Relaxed structures from a DFT study of these cases, among others:
- the reaction OH(surface) + HF(g) → F(surface) + H2O(g) on hydroxylated rutile SnO2(110), with 4.7 terminal OH and 4.7 bridging OH per nm², after replacing 0.8 OH per nm² by F
- the reaction OH(surface) + 1/2 F2(g) → F(surface) + 1/2 O2(g) + 1/2 H2(g) on hydroxylated rutile SnO2(110), with 4.7 terminal OH and 4.7 bridging OH per nm², after replacing 0.8 OH per nm² by F
- the reaction OH(surface) + HF(g) → F(surface) + H2O(g) on hydroxylated rutile SnO2(110), with 4.7 terminal OH and 4.7 bridging OH per nm², after replacing 2.3 OH per nm² by F
- the reaction OH(surface) + 1/2 F2(g) → F(surface) + 1/2 O2(g) + 1/2 H2(g) on hydroxylated rutile SnO2(110), with 4.7 terminal OH and 4.7 bridging OH per nm², after replacing 2.3 OH per nm² by F
- the reaction OH(surface) + HF(g) → F(surface) + H2O(g) on hydroxylated rutile SnO2(110), with 4.7 terminal OH and 4.7 bridging OH per nm², after replacing 4.7 OH per nm² by F
- the reaction OH(surface) + 1/2 F2(g) → F(surface) + 1/2 O2(g) + 1/2 H2(g) on hydroxylated rutile SnO2(110), with 4.7 terminal OH and 4.7 bridging OH per nm², after replacing 4.7 OH per nm² by F
- the removal of one surface atom as SnF4(g) on hydroxylated rutile SnO2(110), with 4.7 terminal OH and 4.7 bridging OH per nm², after replacing 4.7 OH per nm² by F
- the reaction OH(surface) + HF(g) → F(surface) + H2O(g) on hydroxylated rutile SnO2(110), with 4.7 terminal OH and 4.7 bridging OH per nm², after replacing 7.0 OH per nm² by F

They can include metastable forms and reference structures, such as a clean host or a free molecule. Learned potentials proposed many of the starting structures, and made any amorphous part.

The surface at one coverage (FH23O107Sn48), relaxed in r2SCAN+rVV10 with the first 90 atoms held:
179
Lattice="11.7086 0 0 4.0184 10.9974 0 0 0 34" pbc="T T F"
H 0.828 0.143 2.004
H 3.453 1.976 2.006
H 6.062 3.806 2
H 8.692 5.643 2.003
H 11.317 7.475 2.007
H 13.927 9.304 2.001
O 2.922 1.295 2.444
O 5.537 3.125 2.444
O 8.164 4.962 2.444
O 10.786 6.794 2.445
O 13.402 8.622 2.445
O 4.319 10.459 2.444
H 6.565 1.755 2.693
H 9.187 3.588 2.692
H 11.807 5.422 2.694
H 2.718 7.256 2.695
H 5.341 9.089 2.694
H 7.963 10.921 2.693
O 7.095 1.01 3.107
O 9.716 2.843 3.107
O 12.337 4.676 3.109
O 3.249 6.51 3.108
O 5.871 8.343 3.108
O 8.492 10.176 3.108
O 9.669 0.12 4.24
O 12.29 1.953 4.241
O 3.202 3.786 4.242
O 5.824 5.619 4.24
O 8.445 7.452 4.241
O 11.066 9.284 4.242
Sn 2.659 1.777 4.392
Sn 5.279 3.61 4.392
Sn 7.901 5.443 4.391
Sn 10.522 7.275 4.392
Sn 13.143 9.109 4.392
Sn 4.056 10.942 4.392
Sn 8.5 1.793 4.464
Sn 11.122 3.626 4.466
Sn 2.034 5.459 4.466
Sn 4.655 7.292 4.465
Sn 7.277 9.125 4.465
Sn 9.898 10.958 4.466
O 4.719 1.633 4.638
O 7.339 3.466 4.635
O 9.961 5.299 4.638
O 12.582 7.132 4.639
O 3.494 8.965 4.635
O 6.116 10.798 4.637
O 7.262 0.776 5.745
O 9.883 2.609 5.745
O 12.504 4.442 5.746
O 3.417 6.274 5.745
O 6.038 8.107 5.745
O 8.659 9.94 5.746
O 11.658 0.071 6.449
O 2.571 1.904 6.449
O 5.192 3.738 6.449
O 7.813 5.571 6.449
O 10.434 7.403 6.45
O 13.055 9.236 6.45
Sn 1.314 0.911 7.747
O 5.114 1.058 7.712
Sn 3.936 2.744 7.747
O 7.735 2.891 7.712
Sn 6.556 4.577 7.747
O 10.356 4.724 7.713
Sn 9.178 6.41 7.747
O 12.977 6.557 7.713
Sn 11.799 8.243 7.747
O 3.89 8.39 7.713
Sn 14.42 10.076 7.748
O 6.511 10.223 7.714
Sn 7.173 0.905 7.802
Sn 9.794 2.737 7.802
Sn 12.415 4.57 7.802
Sn 3.328 6.403 7.802
Sn 5.949 8.236 7.802
Sn 8.57 10.069 7.803
O 9.226 0.759 7.857
O 11.847 2.592 7.857
O 2.76 4.425 7.857
O 5.381 6.258 7.858
O 8.002 8.091 7.858
O 10.623 9.924 7.857
O 2.657 1.782 9.054
O 5.278 3.615 9.054
O 7.899 5.448 9.054
O 10.52 7.281 9.055
O 13.141 9.114 9.055
O 4.054 10.947 9.054
O 7.124 0.977 9.847
O 9.745 2.808 9.848
O 12.365 4.641 9.847
O 3.281 6.474 9.849
O 8.518 10.14 9.846
O 5.897 8.306 9.85
O 9.643 0.165 11.048
O 12.264 1.996 11.046
O 3.175 3.827 11.048
O 5.798 5.665 11.049
O 8.418 7.495 11.044
O 11.038 9.329 11.043
Sn 5.845 0.013 11.149
Sn 11.696 0.018 11.101
Sn 2.607 1.851 11.103
Sn 5.229 3.687 11.099
Sn 7.851 5.517 11.102
Sn 10.471 7.351 11.102
Sn 13.091 9.184 11.101
O 4.666 1.698 11.188
Sn 8.467 1.846 11.156
O 7.288 3.531 11.188
Sn 11.088 3.678 11.155
O 9.91 5.364 11.188
Sn 13.708 5.511 11.151
O 12.53 7.197 11.189
Sn 4.622 7.346 11.164
O 3.441 9.029 11.186
Sn 7.241 9.174 11.152
O 6.065 10.862 11.191
O 3.366 6.341 12.448
O 8.607 10.014 12.445
O 7.209 0.848 12.45
O 9.832 2.683 12.453
O 12.454 4.515 12.451
O 5.987 8.196 12.464
O 11.617 0.139 13.157
O 2.518 1.969 13.166
O 5.144 3.811 13.155
O 7.765 5.648 13.159
O 10.379 7.481 13.159
O 12.997 9.314 13.157
O 3.83 8.446 14.231
O 5.061 1.117 14.251
O 7.683 2.953 14.259
O 10.305 4.786 14.263
O 12.927 6.616 14.26
O 6.482 10.293 14.32
Sn 1.276 0.956 14.449
Sn 3.906 2.793 14.431
Sn 6.525 4.628 14.437
Sn 9.145 6.461 14.445
Sn 11.767 8.289 14.438
Sn 14.388 10.121 14.436
Sn 7.122 0.977 14.506
Sn 9.742 2.809 14.511
Sn 12.365 4.641 14.509
Sn 3.278 6.474 14.503
Sn 5.895 8.311 14.531
Sn 8.529 10.133 14.495
O 9.2 0.8 14.654
O 11.821 2.632 14.663
O 2.735 4.464 14.657
O 5.355 6.297 14.654
O 7.977 8.141 14.67
O 10.594 9.964 14.669
O 2.678 1.765 15.807
O 5.308 3.571 15.791
O 7.929 5.407 15.794
O 10.556 7.239 15.794
O 13.171 9.073 15.793
O 4.085 10.895 15.793
H 5.838 2.828 16.209
H 8.459 4.662 16.212
H 11.085 6.493 16.211
H 13.7 8.328 16.21
H 4.611 10.128 16.203
H 3.179 1.052 16.263
F 8.348 10.609 16.406
O 6.873 1.468 16.453
O 9.481 3.294 16.457
O 12.11 5.127 16.456
O 3.022 6.964 16.45
O 5.52 8.769 16.454
H 4.943 8.093 16.841
H 6.385 0.775 16.917
H 8.959 2.613 16.902
H 11.591 4.445 16.906
H 2.515 6.279 16.908

The surface at one coverage (F3H21O105Sn48), relaxed in r2SCAN+rVV10 with the first 90 atoms held:
177
Lattice="11.7086 0 0 4.0184 10.9974 0 0 0 34" pbc="T T F"
H 0.828 0.143 2.004
H 3.453 1.976 2.006
H 6.062 3.806 2
H 8.692 5.643 2.003
H 11.317 7.475 2.007
H 13.927 9.304 2.001
O 2.922 1.295 2.444
O 5.537 3.125 2.444
O 8.164 4.962 2.444
O 10.786 6.794 2.445
O 13.402 8.622 2.445
O 4.319 10.459 2.444
H 6.565 1.755 2.693
H 9.187 3.588 2.692
H 11.807 5.422 2.694
H 2.718 7.256 2.695
H 5.341 9.089 2.694
H 7.963 10.921 2.693
O 7.095 1.01 3.107
O 9.716 2.843 3.107
O 12.337 4.676 3.109
O 3.249 6.51 3.108
O 5.871 8.343 3.108
O 8.492 10.176 3.108
O 9.669 0.12 4.24
O 12.29 1.953 4.241
O 3.202 3.786 4.242
O 5.824 5.619 4.24
O 8.445 7.452 4.241
O 11.066 9.284 4.242
Sn 2.659 1.777 4.392
Sn 5.279 3.61 4.392
Sn 7.901 5.443 4.391
Sn 10.522 7.275 4.392
Sn 13.143 9.109 4.392
Sn 4.056 10.942 4.392
Sn 8.5 1.793 4.464
Sn 11.122 3.626 4.466
Sn 2.034 5.459 4.466
Sn 4.655 7.292 4.465
Sn 7.277 9.125 4.465
Sn 9.898 10.958 4.466
O 4.719 1.633 4.638
O 7.339 3.466 4.635
O 9.961 5.299 4.638
O 12.582 7.132 4.639
O 3.494 8.965 4.635
O 6.116 10.798 4.637
O 7.262 0.776 5.745
O 9.883 2.609 5.745
O 12.504 4.442 5.746
O 3.417 6.274 5.745
O 6.038 8.107 5.745
O 8.659 9.94 5.746
O 11.658 0.071 6.449
O 2.571 1.904 6.449
O 5.192 3.738 6.449
O 7.813 5.571 6.449
O 10.434 7.403 6.45
O 13.055 9.236 6.45
Sn 1.314 0.911 7.747
O 5.114 1.058 7.712
Sn 3.936 2.744 7.747
O 7.735 2.891 7.712
Sn 6.556 4.577 7.747
O 10.356 4.724 7.713
Sn 9.178 6.41 7.747
O 12.977 6.557 7.713
Sn 11.799 8.243 7.747
O 3.89 8.39 7.713
Sn 14.42 10.076 7.748
O 6.511 10.223 7.714
Sn 7.173 0.905 7.802
Sn 9.794 2.737 7.802
Sn 12.415 4.57 7.802
Sn 3.328 6.403 7.802
Sn 5.949 8.236 7.802
Sn 8.57 10.069 7.803
O 9.226 0.759 7.857
O 11.847 2.592 7.857
O 2.76 4.425 7.857
O 5.381 6.258 7.858
O 8.002 8.091 7.858
O 10.623 9.924 7.857
O 2.657 1.782 9.054
O 5.278 3.615 9.054
O 7.899 5.448 9.054
O 10.52 7.281 9.055
O 13.141 9.114 9.055
O 4.054 10.947 9.054
O 7.127 0.974 9.848
O 12.364 4.64 9.848
O 3.275 6.475 9.847
O 5.899 8.309 9.846
O 8.521 10.14 9.847
O 9.745 2.806 9.85
O 12.264 1.997 11.049
O 3.175 3.832 11.043
O 5.796 5.663 11.042
O 8.418 7.496 11.044
Sn 11.696 0.019 11.102
O 9.643 0.164 11.052
Sn 2.608 1.853 11.101
Sn 5.229 3.685 11.102
Sn 7.849 5.517 11.102
Sn 4.621 7.343 11.147
Sn 10.47 7.349 11.103
Sn 13.093 9.183 11.101
O 11.039 9.326 11.05
Sn 5.846 0.012 11.153
O 4.667 1.698 11.189
Sn 8.467 1.847 11.162
O 7.287 3.531 11.186
Sn 11.086 3.677 11.158
O 9.908 5.363 11.19
Sn 13.707 5.511 11.153
O 12.529 7.197 11.19
O 3.444 9.03 11.191
Sn 7.243 9.178 11.151
O 6.065 10.863 11.188
O 7.213 0.839 12.447
O 5.985 8.179 12.444
O 9.834 2.687 12.46
O 12.454 4.52 12.451
O 3.364 6.358 12.451
O 8.608 10.011 12.45
O 11.612 0.141 13.163
O 2.521 1.986 13.157
O 5.131 3.824 13.159
O 7.759 5.648 13.157
O 10.381 7.467 13.166
O 13.015 9.296 13.161
O 7.675 2.946 14.223
O 5.062 1.118 14.256
O 10.319 4.788 14.281
O 12.937 6.621 14.273
O 3.854 8.457 14.3
O 6.457 10.282 14.252
Sn 1.286 0.965 14.437
Sn 3.905 2.794 14.443
Sn 6.526 4.622 14.443
Sn 9.141 6.448 14.449
Sn 11.765 8.285 14.437
Sn 14.387 10.125 14.438
Sn 7.122 0.975 14.502
Sn 9.741 2.812 14.527
Sn 12.371 4.637 14.508
Sn 3.282 6.47 14.508
Sn 5.905 8.3 14.494
Sn 8.519 10.14 14.508
O 9.2 0.794 14.649
O 11.823 2.637 14.658
O 2.732 4.471 14.666
O 5.351 6.305 14.668
O 7.971 8.128 14.669
O 10.599 9.96 14.652
O 2.691 1.736 15.791
O 5.31 3.572 15.792
O 7.935 5.391 15.79
O 10.54 7.256 15.804
O 13.162 9.084 15.8
O 4.073 10.925 15.801
H 3.22 0.995 16.215
H 5.839 2.83 16.214
H 8.461 4.622 16.203
H 13.665 8.363 16.25
H 11.041 6.536 16.259
H 4.574 10.216 16.263
O 6.872 1.468 16.448
O 9.363 3.271 16.446
F 12.07 5.083 16.392
F 2.981 6.914 16.394
F 5.707 8.771 16.401
O 8.279 10.633 16.453
H 8.787 2.596 16.837
H 6.369 0.784 16.912
H 7.813 9.935 16.933

The surface at one coverage (F6H18O102Sn48), relaxed in r2SCAN+rVV10 with the first 90 atoms held:
174
Lattice="11.7086 0 0 4.0184 10.9974 0 0 0 34" pbc="T T F"
H 0.828 0.143 2.004
H 3.453 1.976 2.006
H 6.062 3.806 2
H 8.692 5.643 2.003
H 11.317 7.475 2.007
H 13.927 9.304 2.001
O 2.922 1.295 2.444
O 5.537 3.125 2.444
O 8.164 4.962 2.444
O 10.786 6.794 2.445
O 13.402 8.622 2.445
O 4.319 10.459 2.444
H 6.565 1.755 2.693
H 9.187 3.588 2.692
H 11.807 5.422 2.694
H 2.718 7.256 2.695
H 5.341 9.089 2.694
H 7.963 10.921 2.693
O 7.095 1.01 3.107
O 9.716 2.843 3.107
O 12.337 4.676 3.109
O 3.249 6.51 3.108
O 5.871 8.343 3.108
O 8.492 10.176 3.108
O 9.669 0.12 4.24
O 12.29 1.953 4.241
O 3.202 3.786 4.242
O 5.824 5.619 4.24
O 8.445 7.452 4.241
O 11.066 9.284 4.242
Sn 2.659 1.777 4.392
Sn 5.279 3.61 4.392
Sn 7.901 5.443 4.391
Sn 10.522 7.275 4.392
Sn 13.143 9.109 4.392
Sn 4.056 10.942 4.392
Sn 8.5 1.793 4.464
Sn 11.122 3.626 4.466
Sn 2.034 5.459 4.466
Sn 4.655 7.292 4.465
Sn 7.277 9.125 4.465
Sn 9.898 10.958 4.466
O 4.719 1.633 4.638
O 7.339 3.466 4.635
O 9.961 5.299 4.638
O 12.582 7.132 4.639
O 3.494 8.965 4.635
O 6.116 10.798 4.637
O 7.262 0.776 5.745
O 9.883 2.609 5.745
O 12.504 4.442 5.746
O 3.417 6.274 5.745
O 6.038 8.107 5.745
O 8.659 9.94 5.746
O 11.658 0.071 6.449
O 2.571 1.904 6.449
O 5.192 3.738 6.449
O 7.813 5.571 6.449
O 10.434 7.403 6.45
O 13.055 9.236 6.45
Sn 1.314 0.911 7.747
O 5.114 1.058 7.712
Sn 3.936 2.744 7.747
O 7.735 2.891 7.712
Sn 6.556 4.577 7.747
O 10.356 4.724 7.713
Sn 9.178 6.41 7.747
O 12.977 6.557 7.713
Sn 11.799 8.243 7.747
O 3.89 8.39 7.713
Sn 14.42 10.076 7.748
O 6.511 10.223 7.714
Sn 7.173 0.905 7.802
Sn 9.794 2.737 7.802
Sn 12.415 4.57 7.802
Sn 3.328 6.403 7.802
Sn 5.949 8.236 7.802
Sn 8.57 10.069 7.803
O 9.226 0.759 7.857
O 11.847 2.592 7.857
O 2.76 4.425 7.857
O 5.381 6.258 7.858
O 8.002 8.091 7.858
O 10.623 9.924 7.857
O 2.657 1.782 9.054
O 5.278 3.615 9.054
O 7.899 5.448 9.054
O 10.52 7.281 9.055
O 13.141 9.114 9.055
O 4.054 10.947 9.054
O 7.124 0.975 9.846
O 9.745 2.808 9.846
O 12.366 4.641 9.846
O 3.278 6.474 9.846
O 5.899 8.307 9.846
O 8.521 10.14 9.847
O 9.642 0.164 11.047
O 12.264 1.996 11.047
O 3.176 3.829 11.047
O 5.797 5.662 11.047
O 8.419 7.495 11.047
O 11.04 9.328 11.047
Sn 11.695 0.019 11.102
Sn 2.608 1.852 11.102
Sn 5.229 3.685 11.102
Sn 7.85 5.518 11.102
Sn 10.471 7.35 11.102
Sn 13.093 9.183 11.102
Sn 5.846 0.012 11.152
O 4.667 1.698 11.189
Sn 8.467 1.845 11.152
O 7.288 3.531 11.189
Sn 11.088 3.678 11.152
O 9.909 5.363 11.189
Sn 13.709 5.511 11.152
O 12.53 7.196 11.189
Sn 4.622 7.344 11.152
O 3.443 9.029 11.189
Sn 7.243 9.177 11.152
O 6.064 10.862 11.189
O 7.211 0.85 12.447
O 9.832 2.683 12.447
O 12.453 4.516 12.447
O 3.366 6.349 12.447
O 5.987 8.181 12.447
O 8.608 10.014 12.447
O 11.608 0.143 13.162
O 2.521 1.976 13.162
O 5.142 3.809 13.162
O 7.763 5.642 13.162
O 10.384 7.475 13.162
O 13.006 9.308 13.162
O 5.071 1.119 14.263
O 7.692 2.952 14.263
O 10.314 4.785 14.263
O 12.935 6.618 14.263
O 3.847 8.451 14.263
O 6.469 10.284 14.263
Sn 1.284 0.955 14.443
Sn 3.905 2.788 14.443
Sn 6.526 4.621 14.443
Sn 9.147 6.454 14.443
Sn 11.768 8.286 14.444
Sn 14.389 10.119 14.444
Sn 7.127 0.97 14.503
Sn 9.748 2.803 14.503
Sn 12.369 4.636 14.503
Sn 3.282 6.469 14.503
Sn 5.903 8.302 14.503
Sn 8.524 10.135 14.503
O 9.197 0.8 14.656
O 11.819 2.633 14.656
O 2.731 4.466 14.656
O 5.352 6.298 14.656
O 7.974 8.131 14.656
O 10.595 9.964 14.656
O 2.68 1.748 15.797
O 5.301 3.581 15.797
O 7.922 5.414 15.797
O 10.543 7.247 15.797
O 13.165 9.08 15.797
O 4.077 10.913 15.797
H 3.181 1.031 16.258
H 5.802 2.864 16.258
H 8.423 4.697 16.258
H 11.044 6.53 16.258
H 13.666 8.363 16.258
H 4.578 10.196 16.258
F 6.818 1.411 16.384
F 9.439 3.244 16.384
F 12.061 5.077 16.384
F 2.973 6.91 16.384
F 5.594 8.743 16.384
F 8.216 10.576 16.384

The surface at one coverage (F9H15O99Sn48), relaxed in r2SCAN+rVV10 with the first 90 atoms held:
171
Lattice="11.7086 0 0 4.0184 10.9974 0 0 0 34" pbc="T T F"
H 0.828 0.143 2.004
H 3.453 1.976 2.006
H 6.062 3.806 2
H 8.692 5.643 2.003
H 11.317 7.475 2.007
H 13.927 9.304 2.001
O 2.922 1.295 2.444
O 5.537 3.125 2.444
O 8.164 4.962 2.444
O 10.786 6.794 2.445
O 13.402 8.622 2.445
O 4.319 10.459 2.444
H 6.565 1.755 2.693
H 9.187 3.588 2.692
H 11.807 5.422 2.694
H 2.718 7.256 2.695
H 5.341 9.089 2.694
H 7.963 10.921 2.693
O 7.095 1.01 3.107
O 9.716 2.843 3.107
O 12.337 4.676 3.109
O 3.249 6.51 3.108
O 5.871 8.343 3.108
O 8.492 10.176 3.108
O 9.669 0.12 4.24
O 12.29 1.953 4.241
O 3.202 3.786 4.242
O 5.824 5.619 4.24
O 8.445 7.452 4.241
O 11.066 9.284 4.242
Sn 2.659 1.777 4.392
Sn 5.279 3.61 4.392
Sn 7.901 5.443 4.391
Sn 10.522 7.275 4.392
Sn 13.143 9.109 4.392
Sn 4.056 10.942 4.392
Sn 8.5 1.793 4.464
Sn 11.122 3.626 4.466
Sn 2.034 5.459 4.466
Sn 4.655 7.292 4.465
Sn 7.277 9.125 4.465
Sn 9.898 10.958 4.466
O 4.719 1.633 4.638
O 7.339 3.466 4.635
O 9.961 5.299 4.638
O 12.582 7.132 4.639
O 3.494 8.965 4.635
O 6.116 10.798 4.637
O 7.262 0.776 5.745
O 9.883 2.609 5.745
O 12.504 4.442 5.746
O 3.417 6.274 5.745
O 6.038 8.107 5.745
O 8.659 9.94 5.746
O 11.658 0.071 6.449
O 2.571 1.904 6.449
O 5.192 3.738 6.449
O 7.813 5.571 6.449
O 10.434 7.403 6.45
O 13.055 9.236 6.45
Sn 1.314 0.911 7.747
O 5.114 1.058 7.712
Sn 3.936 2.744 7.747
O 7.735 2.891 7.712
Sn 6.556 4.577 7.747
O 10.356 4.724 7.713
Sn 9.178 6.41 7.747
O 12.977 6.557 7.713
Sn 11.799 8.243 7.747
O 3.89 8.39 7.713
Sn 14.42 10.076 7.748
O 6.511 10.223 7.714
Sn 7.173 0.905 7.802
Sn 9.794 2.737 7.802
Sn 12.415 4.57 7.802
Sn 3.328 6.403 7.802
Sn 5.949 8.236 7.802
Sn 8.57 10.069 7.803
O 9.226 0.759 7.857
O 11.847 2.592 7.857
O 2.76 4.425 7.857
O 5.381 6.258 7.858
O 8.002 8.091 7.858
O 10.623 9.924 7.857
O 2.657 1.782 9.054
O 5.278 3.615 9.054
O 7.899 5.448 9.054
O 10.52 7.281 9.055
O 13.141 9.114 9.055
O 4.054 10.947 9.054
O 7.13 0.965 9.851
O 9.753 2.796 9.851
O 12.373 4.631 9.852
O 3.287 6.462 9.852
O 5.906 8.297 9.852
O 8.529 10.128 9.852
Sn 11.699 0.014 11.092
O 9.642 0.157 11.067
Sn 2.614 1.843 11.1
O 12.27 1.995 11.067
Sn 5.232 3.68 11.091
O 3.176 3.823 11.067
Sn 7.856 5.509 11.1
O 5.803 5.66 11.067
Sn 10.475 7.345 11.092
O 8.418 7.489 11.067
Sn 13.098 9.175 11.1
O 11.046 9.326 11.067
Sn 5.846 0.009 11.165
O 4.669 1.695 11.176
Sn 8.469 1.843 11.164
O 7.29 3.528 11.176
Sn 11.088 3.675 11.165
O 9.911 5.361 11.176
Sn 13.712 5.509 11.165
O 12.532 7.193 11.176
Sn 4.622 7.34 11.164
O 3.445 9.026 11.176
Sn 7.245 9.175 11.165
O 6.066 10.859 11.176
O 7.189 0.881 12.46
O 9.822 2.698 12.465
O 12.431 4.547 12.46
O 3.356 6.364 12.465
O 5.965 8.213 12.46
O 8.598 10.029 12.465
O 11.632 0.109 13.142
O 5.166 3.775 13.142
O 10.408 7.441 13.142
O 2.559 1.922 13.164
O 7.801 5.587 13.165
O 13.043 9.253 13.165
O 5.058 1.111 14.333
O 7.705 2.962 14.333
O 10.3 4.776 14.333
O 12.947 6.627 14.333
O 3.834 8.442 14.333
O 6.481 10.293 14.333
Sn 1.28 0.94 14.418
Sn 3.919 2.785 14.418
Sn 6.523 4.606 14.418
Sn 9.162 6.451 14.418
Sn 11.765 8.271 14.418
Sn 14.404 10.117 14.418
Sn 7.133 0.961 14.525
Sn 9.761 2.785 14.543
Sn 12.376 4.627 14.525
Sn 3.295 6.451 14.544
Sn 5.909 8.293 14.525
Sn 8.537 10.116 14.544
O 9.199 0.766 14.586
O 11.85 2.619 14.586
O 2.733 4.432 14.586
O 5.383 6.285 14.586
O 7.975 8.098 14.586
O 10.626 9.951 14.586
F 2.632 1.816 15.744
F 7.875 5.482 15.744
F 13.117 9.148 15.744
O 5.291 3.595 15.782
O 10.534 7.261 15.782
O 4.067 10.926 15.782
H 5.777 2.901 16.286
H 11.019 6.566 16.286
H 4.553 10.232 16.286
F 6.851 1.365 16.402
F 9.662 2.927 16.444
F 12.093 5.03 16.402
F 3.195 6.593 16.444
F 5.627 8.696 16.402
F 8.437 10.259 16.444

The surface at one coverage (F12H12O96Sn48), relaxed in r2SCAN+rVV10 with the first 90 atoms held:
168
Lattice="11.7086 0 0 4.0184 10.9974 0 0 0 34" pbc="T T F"
H 0.828 0.143 2.004
H 3.453 1.976 2.006
H 6.062 3.806 2
H 8.692 5.643 2.003
H 11.317 7.475 2.007
H 13.927 9.304 2.001
O 2.922 1.295 2.444
O 5.537 3.125 2.444
O 8.164 4.962 2.444
O 10.786 6.794 2.445
O 13.402 8.622 2.445
O 4.319 10.459 2.444
H 6.565 1.755 2.693
H 9.187 3.588 2.692
H 11.807 5.422 2.694
H 2.718 7.256 2.695
H 5.341 9.089 2.694
H 7.963 10.921 2.693
O 7.095 1.01 3.107
O 9.716 2.843 3.107
O 12.337 4.676 3.109
O 3.249 6.51 3.108
O 5.871 8.343 3.108
O 8.492 10.176 3.108
O 9.669 0.12 4.24
O 12.29 1.953 4.241
O 3.202 3.786 4.242
O 5.824 5.619 4.24
O 8.445 7.452 4.241
O 11.066 9.284 4.242
Sn 2.659 1.777 4.392
Sn 5.279 3.61 4.392
Sn 7.901 5.443 4.391
Sn 10.522 7.275 4.392
Sn 13.143 9.109 4.392
Sn 4.056 10.942 4.392
Sn 8.5 1.793 4.464
Sn 11.122 3.626 4.466
Sn 2.034 5.459 4.466
Sn 4.655 7.292 4.465
Sn 7.277 9.125 4.465
Sn 9.898 10.958 4.466
O 4.719 1.633 4.638
O 7.339 3.466 4.635
O 9.961 5.299 4.638
O 12.582 7.132 4.639
O 3.494 8.965 4.635
O 6.116 10.798 4.637
O 7.262 0.776 5.745
O 9.883 2.609 5.745
O 12.504 4.442 5.746
O 3.417 6.274 5.745
O 6.038 8.107 5.745
O 8.659 9.94 5.746
O 11.658 0.071 6.449
O 2.571 1.904 6.449
O 5.192 3.738 6.449
O 7.813 5.571 6.449
O 10.434 7.403 6.45
O 13.055 9.236 6.45
Sn 1.314 0.911 7.747
O 5.114 1.058 7.712
Sn 3.936 2.744 7.747
O 7.735 2.891 7.712
Sn 6.556 4.577 7.747
O 10.356 4.724 7.713
Sn 9.178 6.41 7.747
O 12.977 6.557 7.713
Sn 11.799 8.243 7.747
O 3.89 8.39 7.713
Sn 14.42 10.076 7.748
O 6.511 10.223 7.714
Sn 7.173 0.905 7.802
Sn 9.794 2.737 7.802
Sn 12.415 4.57 7.802
Sn 3.328 6.403 7.802
Sn 5.949 8.236 7.802
Sn 8.57 10.069 7.803
O 9.226 0.759 7.857
O 11.847 2.592 7.857
O 2.76 4.425 7.857
O 5.381 6.258 7.858
O 8.002 8.091 7.858
O 10.623 9.924 7.857
O 2.657 1.782 9.054
O 5.278 3.615 9.054
O 7.899 5.448 9.054
O 10.52 7.281 9.055
O 13.141 9.114 9.055
O 4.054 10.947 9.054
O 7.143 0.947 9.856
O 9.764 2.78 9.857
O 12.386 4.613 9.857
O 3.298 6.446 9.857
O 5.919 8.279 9.857
O 8.541 10.112 9.857
Sn 11.708 0.001 11.088
O 9.65 0.153 11.097
O 4.673 1.688 11.148
Sn 2.62 1.834 11.088
O 12.271 1.986 11.097
O 7.295 3.521 11.148
Sn 5.241 3.667 11.088
O 3.184 3.819 11.097
O 9.916 5.354 11.148
Sn 7.862 5.5 11.088
O 5.805 5.652 11.097
O 12.537 7.187 11.148
Sn 10.484 7.333 11.088
O 8.426 7.484 11.097
O 3.45 9.02 11.148
Sn 13.105 9.166 11.088
O 11.047 9.317 11.097
O 6.071 10.853 11.148
Sn 5.851 0.005 11.177
Sn 8.472 1.837 11.176
Sn 11.093 3.67 11.177
Sn 13.714 5.503 11.177
Sn 4.627 7.336 11.176
Sn 7.248 9.169 11.177
O 7.17 0.909 12.478
O 9.791 2.742 12.478
O 12.412 4.575 12.478
O 3.325 6.408 12.478
O 5.946 8.241 12.478
O 8.567 10.074 12.478
O 11.694 0.021 13.143
O 2.607 1.853 13.143
O 5.228 3.686 13.143
O 7.849 5.519 13.143
O 10.47 7.352 13.143
O 13.091 9.185 13.143
Sn 1.304 0.926 14.394
Sn 3.925 2.759 14.394
Sn 6.546 4.591 14.394
Sn 9.168 6.424 14.394
Sn 11.789 8.257 14.394
Sn 14.41 10.09 14.394
O 9.238 0.743 14.476
O 5.079 1.108 14.453
O 11.859 2.575 14.476
O 7.7 2.941 14.453
O 2.771 4.408 14.476
O 10.321 4.774 14.453
O 5.393 6.241 14.476
O 12.942 6.607 14.453
O 8.014 8.074 14.477
O 3.855 8.44 14.453
O 10.635 9.907 14.477
O 6.476 10.273 14.453
Sn 7.159 0.925 14.565
Sn 9.78 2.758 14.565
Sn 12.401 4.591 14.565
Sn 3.313 6.424 14.565
Sn 5.935 8.256 14.565
Sn 8.556 10.089 14.565
F 11.705 0.005 15.723
F 2.618 1.838 15.723
F 5.239 3.671 15.723
F 7.86 5.504 15.723
F 10.481 7.337 15.723
F 13.102 9.17 15.723
F 7.147 0.941 16.462
F 9.768 2.774 16.462
F 12.39 4.606 16.462
F 3.302 6.439 16.462
F 5.923 8.272 16.462
F 8.544 10.105 16.462
